Calculated properties

Crystal & Symmetry & System & Functional & Remark & Result \\
\hline
SrPdGa$_3$ & Cmcm, orthorhombic & geometry optimized at the r²SCAN level, axis convention c < a < b & LAK & - & areal ballistic conductance for transport normal to the (001) plane 0.363 ×10¹⁵ S/m²; areal ballistic conductance for transport normal to the (100) plane 0.338 ×10¹⁵ S/m²; areal ballistic conductance for transport normal to the (010) plane 0.281 ×10¹⁵ S/m²; areal ballistic conductance for transport normal to the (110) plane 0.333 ×10¹⁵ S/m²; areal ballistic conductance for transport normal to the (101) plane 0.351 ×10¹⁵ S/m²; areal ballistic conductance for transport normal to the (011) plane 0.352 ×10¹⁵ S/m² \\
Heusler Cu$_2$ZrAl & - & - & r²SCAN & not checked against measurements & areal ballistic conductance for transport normal to the (001) plane 0.567 ×10¹⁵ S/m²; areal ballistic conductance for transport normal to the (110) plane 0.605 ×10¹⁵ S/m²; areal ballistic conductance for transport normal to the (111) plane 0.643 ×10¹⁵ S/m²; orientation-averaged ballistic conductance per unit area 0.610 ×10¹⁵ S/m² \\
HfSb & Cmcm & r2SCAN structure, axes a < b < c & r²SCAN & - & areal ballistic conductance for transport normal to the (001) plane 0.272 ×10¹⁵ S/m²; areal ballistic conductance for transport normal to the (100) plane 0.283 ×10¹⁵ S/m²; areal ballistic conductance for transport normal to the (010) plane 0.247 ×10¹⁵ S/m²; areal ballistic conductance for transport normal to the (110) plane 0.275 ×10¹⁵ S/m²; areal ballistic conductance for transport normal to the (101) plane 0.280 ×10¹⁵ S/m²; areal ballistic conductance for transport normal to the (011) plane 0.265 ×10¹⁵ S/m² \\
Y$_2$Al & Pnma, orthorhombic & r2SCAN-optimized geometry with lattice parameters b < a < c & GGA-PBEsol & - & areal ballistic conductance for transport normal to the (111) plane 0.297 ×10¹⁵ S/m² \\
tetragonal SnP & - & - & r²SCAN & not checked against measurements & areal ballistic conductance for transport normal to the (001) plane 0.220 ×10¹⁵ S/m²; areal ballistic conductance for transport normal to the (100) plane 0.775 ×10¹⁵ S/m²; areal ballistic conductance for transport normal to the (110) plane 0.672 ×10¹⁵ S/m²; areal ballistic conductance for transport normal to the (101) plane 0.660 ×10¹⁵ S/m²; areal ballistic conductance for transport normal to the (111) plane 0.627 ×10¹⁵ S/m²; orientation-averaged ballistic conductance per unit area 0.593 ×10¹⁵ S/m² \\
TaNiP$_2$ & Pnma, orthorhombic & r2SCAN-optimized geometry with lattice parameters b < a < c & r2SCAN + SOC & - & areal ballistic conductance for transport normal to the (001) plane 0.216 ×10¹⁵ S/m²; areal ballistic conductance for transport normal to the (100) plane 0.307 ×10¹⁵ S/m²; areal ballistic conductance for transport normal to the (010) plane 0.287 ×10¹⁵ S/m²; areal ballistic conductance for transport normal to the (110) plane 0.296 ×10¹⁵ S/m²; areal ballistic conductance for transport normal to the (101) plane 0.303 ×10¹⁵ S/m²; areal ballistic conductance for transport normal to the (011) plane 0.284 ×10¹⁵ S/m² \\
Zr$_5$Sn$_3$B & P6$_3$/mcm, hexagonal & r2SCAN-relaxed structure & r2SCAN + SOC & - & areal ballistic conductance for transport normal to the (0001) plane 0.460 ×10¹⁵ S/m²; areal ballistic conductance for transport normal to the (10-10) plane 0.182 ×10¹⁵ S/m²; areal ballistic conductance for transport normal to the (11-20) plane 0.187 ×10¹⁵ S/m²; areal ballistic conductance for transport normal to the (10-11) plane 0.398 ×10¹⁵ S/m² \\
Ba$_2$Nb$_5$O$_9$ & P4/mmm, tetragonal & r2SCAN-relaxed structure & LAK & - & areal ballistic conductance for transport normal to the (001) plane 0.0643 ×10¹⁵ S/m²; areal ballistic conductance for transport normal to the (100) plane 0.308 ×10¹⁵ S/m²; areal ballistic conductance for transport normal to the (110) plane 0.284 ×10¹⁵ S/m²; areal ballistic conductance for transport normal to the (101) plane 0.292 ×10¹⁵ S/m²; areal ballistic conductance for transport normal to the (111) plane 0.278 ×10¹⁵ S/m² \\
β-MgPd3 & Pm-3m & r2SCAN structure & HSE & - & areal ballistic conductance for transport normal to the (001) plane 0.773 ×10¹⁵ S/m²; areal ballistic conductance for transport normal to the (110) plane 0.827 ×10¹⁵ S/m²; areal ballistic conductance for transport normal to the (111) plane 0.823 ×10¹⁵ S/m² \\
CaPd5 & P6/mmm & r2SCAN structure & HSE & - & areal ballistic conductance for transport normal to the (0001) plane 0.848 ×10¹⁵ S/m²; areal ballistic conductance for transport normal to the (10-10) plane 0.577 ×10¹⁵ S/m²; areal ballistic conductance for transport normal to the (11-20) plane 0.582 ×10¹⁵ S/m²; areal ballistic conductance for transport normal to the (10-11) plane 0.809 ×10¹⁵ S/m² \\
HfGa$_2$ & I4$_1$/amd, tetragonal & r2SCAN-relaxed structure & GGA-PBEsol & - & areal ballistic conductance for transport normal to the (001) plane 0.342 ×10¹⁵ S/m²; areal ballistic conductance for transport normal to the (100) plane 0.460 ×10¹⁵ S/m²; areal ballistic conductance for transport normal to the (110) plane 0.468 ×10¹⁵ S/m²; areal ballistic conductance for transport normal to the (101) plane 0.456 ×10¹⁵ S/m²; areal ballistic conductance for transport normal to the (111) plane 0.467 ×10¹⁵ S/m² \\
LaAuAl & Pnma, orthorhombic & r2SCAN-relaxed structure, b < c < a & LAK & - & areal ballistic conductance for transport normal to the (001) plane 0.365 ×10¹⁵ S/m²; areal ballistic conductance for transport normal to the (100) plane 0.427 ×10¹⁵ S/m²; areal ballistic conductance for transport normal to the (010) plane 0.437 ×10¹⁵ S/m²; areal ballistic conductance for transport normal to the (110) plane 0.431 ×10¹⁵ S/m²; areal ballistic conductance for transport normal to the (101) plane 0.415 ×10¹⁵ S/m²; areal ballistic conductance for transport normal to the (011) plane 0.416 ×10¹⁵ S/m² \\
hcp Pb & P63/mmc & r2SCAN structure & LAK & - & areal ballistic conductance for transport normal to the (0001) plane 0.889 ×10¹⁵ S/m²; areal ballistic conductance for transport normal to the (10-10) plane 0.823 ×10¹⁵ S/m²; areal ballistic conductance for transport normal to the (11-20) plane 0.797 ×10¹⁵ S/m²; areal ballistic conductance for transport normal to the (10-11) plane 0.874 ×10¹⁵ S/m² \\
SrCu$_4$As$_2$ & R-3m, rhombohedral & r2SCAN-relaxed structure & HSE & - & areal ballistic conductance for transport normal to the (0001) plane 0.139 ×10¹⁵ S/m²; areal ballistic conductance for transport normal to the (10-10) plane 0.168 ×10¹⁵ S/m²; areal ballistic conductance for transport normal to the (11-20) plane 0.167 ×10¹⁵ S/m²; areal ballistic conductance for transport normal to the (10-11) plane 0.171 ×10¹⁵ S/m² \\
LuNi4P2 & P42/mnm & r2SCAN structure & GGA-PBEsol & - & areal ballistic conductance for transport normal to the (001) plane 0.536 ×10¹⁵ S/m²; areal ballistic conductance for transport normal to the (100) plane 0.386 ×10¹⁵ S/m²; areal ballistic conductance for transport normal to the (110) plane 0.406 ×10¹⁵ S/m²; areal ballistic conductance for transport normal to the (101) plane 0.515 ×10¹⁵ S/m²; areal ballistic conductance for transport normal to the (111) plane 0.499 ×10¹⁵ S/m² \\
Heusler MgNi$_2$In & - & - & GGA-PBEsol & not checked against measurements & areal ballistic conductance for transport normal to the (001) plane 0.979 ×10¹⁵ S/m²; areal ballistic conductance for transport normal to the (110) plane 0.998 ×10¹⁵ S/m²; areal ballistic conductance for transport normal to the (111) plane 1.04 ×10¹⁵ S/m²; orientation-averaged ballistic conductance per unit area 1.00 ×10¹⁵ S/m² \\
Nb$_3$Be$_2$ & P4/mbm, tetragonal & - & GGA-PBEsol & not checked against measurements & areal ballistic conductance for transport normal to the (001) plane 0.927 ×10¹⁵ S/m²; areal ballistic conductance for transport normal to the (100) plane 0.748 ×10¹⁵ S/m²; areal ballistic conductance for transport normal to the (110) plane 0.704 ×10¹⁵ S/m²; areal ballistic conductance for transport normal to the (101) plane 0.899 ×10¹⁵ S/m²; areal ballistic conductance for transport normal to the (111) plane 0.875 ×10¹⁵ S/m²; orientation-averaged ballistic conductance per unit area 0.809 ×10¹⁵ S/m² \\
Zr$_5$AlSb$_3$ & P6$_3$/mcm, hexagonal & r2SCAN-relaxed structure & r²SCAN & - & areal ballistic conductance for transport normal to the (0001) plane 0.254 ×10¹⁵ S/m²; areal ballistic conductance for transport normal to the (10-10) plane 0.235 ×10¹⁵ S/m²; areal ballistic conductance for transport normal to the (11-20) plane 0.233 ×10¹⁵ S/m²; areal ballistic conductance for transport normal to the (10-11) plane 0.253 ×10¹⁵ S/m² \\
LaNi$_2$In & Pmma, orthorhombic & r2SCAN-optimized geometry with lattice parameters b < a < c & r²SCAN & - & areal ballistic conductance for transport normal to the (001) plane 0.374 ×10¹⁵ S/m²; areal ballistic conductance for transport normal to the (100) plane 0.454 ×10¹⁵ S/m²; areal ballistic conductance for transport normal to the (010) plane 0.442 ×10¹⁵ S/m²; areal ballistic conductance for transport normal to the (110) plane 0.451 ×10¹⁵ S/m²; areal ballistic conductance for transport normal to the (101) plane 0.411 ×10¹⁵ S/m²; areal ballistic conductance for transport normal to the (011) plane 0.450 ×10¹⁵ S/m² \\
ScRhGe & P-62m, hexagonal & r2SCAN-relaxed structure & r²SCAN & - & areal ballistic conductance for transport normal to the (0001) plane 0.761 ×10¹⁵ S/m²; areal ballistic conductance for transport normal to the (10-10) plane 0.153 ×10¹⁵ S/m²; areal ballistic conductance for transport normal to the (11-20) plane 0.153 ×10¹⁵ S/m²; areal ballistic conductance for transport normal to the (10-11) plane 0.642 ×10¹⁵ S/m² \\
Cr3Si-type V$_3$As & - & r2SCAN-relaxed structure & r2SCAN + SOC & - & areal ballistic conductance for transport normal to the (001) plane 0.296 ×10¹⁵ S/m²; areal ballistic conductance for transport normal to the (110) plane 0.305 ×10¹⁵ S/m²; areal ballistic conductance for transport normal to the (111) plane 0.312 ×10¹⁵ S/m² \\
PdGa$_5$ & I4/mcm, tetragonal & r2SCAN-relaxed structure & r²SCAN & - & areal ballistic conductance for transport normal to the (001) plane 0.549 ×10¹⁵ S/m²; areal ballistic conductance for transport normal to the (100) plane 0.287 ×10¹⁵ S/m²; areal ballistic conductance for transport normal to the (110) plane 0.278 ×10¹⁵ S/m²; areal ballistic conductance for transport normal to the (101) plane 0.400 ×10¹⁵ S/m²; areal ballistic conductance for transport normal to the (111) plane 0.366 ×10¹⁵ S/m² \\
LiSr$_2$Ge$_3$ & Fmmm, orthorhombic & r²SCAN geometry, a < b < c setting & r2SCAN + SOC & - & areal ballistic conductance for transport normal to the (111) plane 0.0850 ×10¹⁵ S/m² \\
SrNi2Ge2 & I4/mmm & r2SCAN structure & r²SCAN & - & areal ballistic conductance for transport normal to the (001) plane 0.515 ×10¹⁵ S/m²; areal ballistic conductance for transport normal to the (100) plane 0.774 ×10¹⁵ S/m²; areal ballistic conductance for transport normal to the (110) plane 0.740 ×10¹⁵ S/m²; areal ballistic conductance for transport normal to the (101) plane 0.773 ×10¹⁵ S/m²; areal ballistic conductance for transport normal to the (111) plane 0.744 ×10¹⁵ S/m² \\
Re$_3$Ge$_7$ & Cmcm, orthorhombic & r²SCAN geometry, a < b < c setting & HSE & - & areal ballistic conductance for transport normal to the (111) plane 0.146 ×10¹⁵ S/m² \\
KB$_6$ & Pm-3m, cubic & r2SCAN-relaxed structure & HSE & - & areal ballistic conductance for transport normal to the (001) plane 0.408 ×10¹⁵ S/m²; areal ballistic conductance for transport normal to the (110) plane 0.431 ×10¹⁵ S/m²; areal ballistic conductance for transport normal to the (111) plane 0.420 ×10¹⁵ S/m² \\
Ru3Sn7 & Im-3m & r2SCAN structure & HSE & - & areal ballistic conductance for transport normal to the (001) plane 0.291 ×10¹⁵ S/m²; areal ballistic conductance for transport normal to the (110) plane 0.287 ×10¹⁵ S/m²; areal ballistic conductance for transport normal to the (111) plane 0.291 ×10¹⁵ S/m² \\
CsHg$_2$ & Imma, orthorhombic & r²SCAN geometry, a < b < c setting & r²SCAN & - & areal ballistic conductance for transport normal to the (001) plane 0.229 ×10¹⁵ S/m²; areal ballistic conductance for transport normal to the (100) plane 0.294 ×10¹⁵ S/m²; areal ballistic conductance for transport normal to the (010) plane 0.244 ×10¹⁵ S/m²; areal ballistic conductance for transport normal to the (110) plane 0.282 ×10¹⁵ S/m²; areal ballistic conductance for transport normal to the (101) plane 0.265 ×10¹⁵ S/m²; areal ballistic conductance for transport normal to the (011) plane 0.238 ×10¹⁵ S/m² \\
LiMg$_2$Ga & Fm-3m, cubic & r2SCAN-relaxed structure & r²SCAN & - & areal ballistic conductance for transport normal to the (001) plane 0.310 ×10¹⁵ S/m²; areal ballistic conductance for transport normal to the (110) plane 0.313 ×10¹⁵ S/m²; areal ballistic conductance for transport normal to the (111) plane 0.312 ×10¹⁵ S/m² \\
FeB-type TiSi & Pnma, orthorhombic & r2SCAN-relaxed structure, b < c < a & GGA-PBEsol & - & areal ballistic conductance for transport normal to the (001) plane 0.243 ×10¹⁵ S/m²; areal ballistic conductance for transport normal to the (100) plane 0.246 ×10¹⁵ S/m²; areal ballistic conductance for transport normal to the (010) plane 0.258 ×10¹⁵ S/m²; areal ballistic conductance for transport normal to the (110) plane 0.253 ×10¹⁵ S/m²; areal ballistic conductance for transport normal to the (101) plane 0.251 ×10¹⁵ S/m²; areal ballistic conductance for transport normal to the (011) plane 0.257 ×10¹⁵ S/m² \\
Zr5Ir3 & P63/mcm & r2SCAN structure & GGA-PBEsol & - & areal ballistic conductance for transport normal to the (0001) plane 0.581 ×10¹⁵ S/m²; areal ballistic conductance for transport normal to the (10-10) plane 0.274 ×10¹⁵ S/m²; areal ballistic conductance for transport normal to the (11-20) plane 0.274 ×10¹⁵ S/m²; areal ballistic conductance for transport normal to the (10-11) plane 0.507 ×10¹⁵ S/m² \\
Ta$_5$N$_6$ & P6$_3$/mcm, hexagonal & r2SCAN-relaxed structure & HSE & - & areal ballistic conductance for transport normal to the (0001) plane 0.485 ×10¹⁵ S/m²; areal ballistic conductance for transport normal to the (10-10) plane 0.359 ×10¹⁵ S/m²; areal ballistic conductance for transport normal to the (11-20) plane 0.356 ×10¹⁵ S/m²; areal ballistic conductance for transport normal to the (10-11) plane 0.395 ×10¹⁵ S/m² \\